DFT results

DFT-r2SCAN run on amorphous gallium-zinc oxide (1:2 Ga:Zn), Zn atom (neighbours O at 1.90, 1.94 and 2.09 Å; H at 1.68 Å; nearest metal Zn at 3.04 Å; 1.68 Å from the defect) at an O vacancy holding one H (charge +1; as H on metal; the missing O was bonded to 1 Ga and 3 Zn; nearest metals Zn at 1.7 Å, Zn at 2.3 Å, Zn at 2.5 Å, Zn at 2.6 Å and Ga at 3.3 Å) (remark: not checked against measurements; a learned potential made the glass; includes a lasting rearrangement of the glass; without the cell's charged background, about 0.2 eV higher per unit of positive charge; with the core hole its sign may differ) finished: Zn 1s BE shift (initial state only) vs. mean Zn BE of the defect-free film = 0.30 eV, initial-state Zn 1s core-level binding energy shift relative to the same atom in the defect-free structure = 0.81 eV
DFT-r2SCAN run on amorphous gallium-zinc oxide (1:1 Ga:Zn), Zn atom (with a share of the trapped electrons; neighbours O at 1.94 and 1.98 Å; nearest metal Zn at 2.58 Å; 2.56 Å from the defect) at an O vacancy holding one H (charge -1; as H on metal; the missing O was bonded to 1 Ga and 3 Zn; nearest metals Ga at 1.8 Å, Zn at 2.6 Å, Zn at 2.6 Å, Zn at 2.7 Å and Ga at 2.8 Å) (remark: not checked against measurements; a learned potential made the glass; metals trap two of the electrons; includes a lasting rearrangement of the glass; without the cell's charged background, about 0.2 eV higher per unit of positive charge; with the core hole its sign may differ) finished: Zn 1s BE shift (initial state only) vs. mean Zn BE of the defect-free film = 1.27 eV, initial-state Zn 1s core-level binding energy shift relative to the same atom in the defect-free structure = 1.02 eV
DFT-r2SCAN run on amorphous indium-zinc oxide (1:2 In:Zn), Zn atom (bonded to 4 O; to 5 O without the defect; 3.58 Å from the defect) at an O vacancy holding two H (charge 0; as two H on metals; the missing O was bonded to 2 In and 1 Zn; nearest metals Zn at 1.8 Å, In at 1.9 Å, In at 2.4 Å, In at 3.1 Å and Zn at 3.6 Å) (remark: not checked against measurements; a learned potential made the glass; with the core hole its sign may differ) finished: Zn 1s BE shift (initial state only) vs. mean Zn BE of the defect-free film = 0.03 eV, initial-state Zn 1s core-level binding energy shift relative to the same atom in the defect-free structure = 0.14 eV
DFT-r2SCAN run on amorphous gallium-zinc oxide (1:5 Ga:Zn), Zn atom (with a share of the trapped electrons; neighbours O at 1.97, 1.98 and 2.12 Å; nearest metal Zn at 2.49 Å; 1.86 Å from the defect) at an O vacancy (charge 0; the missing O was bonded to 1 Ga and 3 Zn; nearest metals Zn at 1.4 Å, Zn at 1.8 Å, Zn at 1.9 Å, Ga at 3.0 Å and Zn at 3.4 Å) (remark: not checked against measurements; a learned potential made the glass; includes a lasting rearrangement of the glass; with the core hole its sign may differ) finished: Zn 1s BE shift (initial state only) vs. mean Zn BE of the defect-free film = 0.42 eV, initial-state Zn 1s core-level binding energy shift relative to the same atom in the defect-free structure = 0.78 eV